Simulation summary

## 4H-SiC (P63mc) with Bi on 6.25% of the C sites (3.0×10²¹ cm⁻³), periodic array of neutral dopants, site beside 4 Si (hexagonal), at the undoped r2SCAN lattice, site symmetry 3m, no spin-orbit coupling
HSE06 on r2SCAN geometries results
remark: not checked against measurements; another form is close in energy, and other methods may prefer it; the valence band edge is ill-defined
theoretical mean energy of the lowest minority-spin Bi p level in the gap (above the valence band edge): 0.41 eV
theoretical bottom of the lowest minority-spin Bi p level in the gap (above the valence band edge): 0.25 eV
theoretical top of the lowest minority-spin Bi p level in the gap (above the valence band edge): 0.91 eV
filling of the lowest minority-spin Bi p level in the gap: 100 %
share on Bi of the lowest minority-spin Bi p level in the gap: 37 %